| Formula | Space group | Case | Functional | Lattice parameter a [Å] | Lattice constant b [Å] | c [Å] | Density ρ [g/cm3] | Mean nearest-neighbour distance [Å] | Shortest Ga–X distance (X in the first shell) [Å] |
|---|---|---|---|---|---|---|---|---|---|
| ordered Ga0.5In0.5P0.5Sb0.5 | Pmm2 | +1% biaxial strain in the (001) plane | GGA-PBE | 4.296 | 4.359 | 6.067 | 4.929 | 2.570 | 2.498 |